First-principles data

| compound | system | method | remark | result |
|---|---|---|---|---|
| rearranged form of amorphous Al2O3 with F | recoil ejection of AlF from the surface, kick along the outward normal to the group AlF as a whole with ligands that it shared with its neighbours, which has 3 Al-O and 1 F-Al bonds to the surface and whose Al lies 2.74 Å below the highest atom, 1.11 nm² cell at 0 K, one trajectory after a recoil of 20.1 eV, the departing fragment being the kicked atoms with any ligands that hung on them, less any that have broken away | r²SCAN molecular dynamics | a learned potential made the glass | rise of the leaving fragment at t = 5.92 fs 0.54 Å; rise of the leaving fragment at t = 12.05 fs 1.06 Å; rise of the leaving fragment at t = 18.43 fs 1.56 Å; rise of the leaving fragment at t = 24.96 fs 2.02 Å; rise of the leaving fragment at t = 33.74 fs 2.54 Å; rise of the leaving fragment at t = 43.86 fs 3.02 Å |
| aminated m-HfO2(001) (μ-NH2: 3.8 per nm², μ-OH: 3.8 per nm²) | recoil ejection of Hf(NH2) from the surface, Hf at z_top − 2.15 Å (z_top = highest atom), Hf(NH2) kicked as one unit along the outward normal with its shared ligands, bonded to the surface via 5 Hf-O and 1 N-Hf, A = 1.06 nm², T = 0 K, 14.65 eV recoil, single trajectory, fragment = kicked atoms + ligands that went with them − any that came off | r²SCAN molecular dynamics | may be off, as the trajectory didn't conserve energy well | rise of the leaving fragment at t = 176.8 fs 3.51 Å; rise of the leaving fragment at t = 222.08 fs 4.01 Å; rise of the leaving fragment at t = 273.07 fs 4.51 Å; rise of the leaving fragment at t = 337.57 fs 5.00 Å; rise of the leaving fragment at t = 406.41 fs 5.50 Å |
| β-phase Si3N4(0001) functionalized with 6.0 NH2 nm⁻² and 6.0 NH nm⁻² | recoil ejection of N from the surface, kick along the outward normal to the N atom, which has 3 N-Si bonds to the surface and lies 2.10 Å below the highest atom, 1.50 nm² cell at 0 K, one trajectory after a recoil of 13.11 eV, the departing fragment being the kicked atoms with any ligands that hung on them, less any that have broken away | r²SCAN molecular dynamics | - | rise of the leaving fragment at t = 4.08 fs 0.54 Å; rise of the leaving fragment at t = 8.67 fs 1.07 Å; rise of the leaving fragment at t = 13.68 fs 1.50 Å; rise of the leaving fragment at t = 23.83 fs 2.02 Å; rise of the leaving fragment at t = 38.83 fs 2.51 Å; rise of the leaving fragment at t = 67.33 fs 3.01 Å |